DFT results

- HfZr$_5$N$_3$ (Cmmm, No. 65): r2SCAN+rVV10 ratio of the second-greatest to the greatest of the three principal plasma energies 0.59, share of sunlight that a flat surface absorbs 49 %, transmittance of daylight through a film 10 nm thick 33 %, plasmonic quality −ε1/ε2 at 633 nm 0.00, reflectance at 633 nm 44 %, contrast of the reflectance between polarisations at 633 nm 10 points
- Ti$_3$C$_2$N (P-3m1, No. 164), spin-orbit: if heavy: anisotropic Eliashberg theory in r2SCAN superconducting temperature by anisotropic Eliashberg theory in r2SCAN, with any correction for spin-orbit coupling 0.0 K
- Zr2Ge (I4/mcm): PBEsol volume 19.4 Å³/atom
- In2GaP3 (I-4m2): r2SCAN density 4.56 g/cm³, energy above competing phases 26 meV/atom, cohesive energy 3.37 eV/atom
- Tb$_3$Sb$_2$Te (C2/c, No. 15): r2SCAN+rVV10 formation energy -1.52 eV/atom
- Li3MgAu2 (P-3m1): r2SCAN volume 16.1 Å³/atom
- chalcopyrite BeSnP$_2$: r2SCAN+rVV10 formation energy -0.30 eV/atom
- CaPd$_2$As (Pnma, No. 62): r2SCAN density 7.35 g/cm³, energy above competing phases -6 meV/atom, cohesive energy 4.15 eV/atom, states at Fermi level 0.40 per eV per atom
- dreyerite (BiVO$_4$): HSE06, of the electrons alone, at long wavelengths birefringence 0.298, refractive index 2.226 [observed: BiVO4 (phase not stated): refractive index = 2.45 (at 670 nm, mean index)]
- YTi2Al4 (I4/mmm): r2SCAN formation energy -0.48 eV/atom
- CuNiV$_4$O$_{12}$ (P-1, No. 2): r2SCAN+U bulk modulus 55 GPa
- barium tetragermanate-type BaSi$_4$O$_9$ (P321, No. 150): r2SCAN bulk modulus 121 GPa
- L12 Fe$_3$Ga(2 2 1) slab: r2SCAN work function 4.35 eV
- CuInSiSe$_4$ (I-4, No. 82): HSE06 calculated band gap 2.19 eV
- Tl2Cu3(SeO3)6 (P-1): r2SCAN+U shear modulus 17 GPa, Young's modulus 44 GPa
- defect chalcopyrite HgAl$_2$Te$_4$: r2SCAN volume 32.9 Å³/atom